Calculated properties

## Mg₂ZrN₂ (P-3m1), -2% [0001] uniaxial strain
HSE06 results
theoretical VBM–CBM gap: 0.0 eV

## BaCdBO₃F (P-6)
r2SCAN0 results
theoretical lowest direct band-gap energy E_dir: 6.228 eV